Simulation summary

[r²SCAN+rVV10] orthorhombic NbRhSi (No. 62): net magnetic moment = 0.00 μB per atom
[DFT-r2SCAN] Au5Ga2 (Pnma): net magnetic moment = 0.00 μB per atom
[r²SCAN+rVV10] orthorhombic Y₄BiSe₂ (No. 63): net magnetic moment = 0.00 μB per atom
[r²SCAN+rVV10] monoclinic U₃NbC₄ (No. 13): net magnetic moment = 0.00 μB per atom
[DFT-r2SCAN] monoclinic Gd₂HfB₄ (No. 12): net magnetic moment = 0.00 μB per atom
[r²SCAN+rVV10] hexagonal NaGeP (No. 186): net magnetic moment = 0.00 μB per atom
[DFT-r2SCAN] orthorhombic ReCd₁₁As₂₄ (No. 21): net magnetic moment = 0.00 μB per atom
[DFT-r2SCAN] CuV6O15 (P1) (remark: the magnetic order is undecided): net magnetic moment = 0.02 μB per atom